Calculated properties

A S atom occupying a Se lattice site (S_Se) in trigonal Hf6PtSe2 (space group No. 157) (1 out of 12) was studied in r2SCAN, where its near-Fermi-level density of states (DOS, window half-width ≈ 0.4 eV) equals 0.515 states/eV per atom.
An atomically thin sheet of monoclinic ordered Hf0.5Zr0.5SSe (space group No. 8) (N = 2 layers) was studied in r2SCAN+D3(BJ), where its cleavage energy equals 0.4 J/m².
Within MS-B86bl, a neutral K interstitial in K2IrBr6 (space group Fm-3m) (36-atom cell) is found to have a near-Fermi-level density of states (DOS, window half-width ≈ 0.4 eV) of 0.700 states/eV per atom.
An Au atom occupying a Ga lattice site (Au_Ga) in MAX-phase Ti2GaN (1 out of 8) was studied in r2SCAN, where its substitution energy equals 0.4 eV.
A (001) slab of B1 NpS (5.4 Å slab) was studied in PBEsol+D4, where its magnetic moment equals 2.0 μB per atom.
Within HSE06, Ta4Cr3C7 (space group R3) is found to have a ΔEf of -0.4 eV per atom.
Within PBEsol+D3, a (110) slab of cubic BaB6 (space group No. 221) (12.0 Å slab) (remark: doubtful: it includes the strain energy of another functional's geometry) is found to have an E_surf of 3.0 J/m².
A neutral S vacancy (next to 1 Ag and 3 Ti) in Ti3Ag3S8 (space group R-3m) (28-atom cell, from the pure elements) was studied in r2SCAN+D3(BJ)-ATM, where its energy of formation equals 3.2 eV.
Within vdW-DF-cx, Zr substituting for Sc (site 1 of 2) in MgSc2GeO6 (space group R3) (1 in 14) (remark: doubtful: the moment doesn't fit the electron count, so bands are partly filled on this k-mesh) is found to have a theoretical widest band gap in the vicinity of the Fermi level of 4.199 eV and a theoretical gap between the highest occupied and lowest unoccupied levels of 0.000 eV.
A neutral missing In atom (v_In) (site 3 of 3) in tetragonal Mg4AgIn5 (space group No. 123) (40-atom simulation cell) was studied in r2SCAN, where its near-Fermi-level density of states (DOS, window half-width ≈ 0.4 eV) equals 0.372 states/eV per atom.
Within HSE06, orthorhombic HfZr5MnZn5 (space group No. 44) (remark: doubtful: it includes the strain energy of another functional's geometry) is found to have an enthalpy of mixing ΔH_mix from the Immm end members Zr6MnZn5 and Hf6MnZn5 of -2.837 meV per atom.
A neutral missing Sn atom (v_Sn) in trigonal Sr6SiSn2 (space group No. 157) (27-atom simulation cell) was studied in HSE06, where its theoretical gap between the highest occupied and lowest unoccupied levels equals 0.000 eV, its total spin moment ms of the cell equals 2 μB and its highest spin moment of any atom equals 0.073 μB.